First-principles data

Calculations on the hexagonal ZnTe (10-10) surface in P63mc (3.7 Å thick film) with HSE06@PBE yield an ionization energy of 5.87 eV. As measured, ZnTe (F-43m) has an ionisation energy of 5.79 eV.

With r2SCAN, we obtain for a sheet of ordered As2Se2.5S0.5 an ionization energy of 5.81 eV.

With PBEsol, we obtain for the (11-20) surface of ferroelectric LiNbO3 in R3c (5.1 Å film) an ionization energy of 6.36 eV.

With PBE, we obtain for the MgHf2O5 (010) surface in Cmcm (10.3 Å thick film) an ionization energy of 7.07 eV.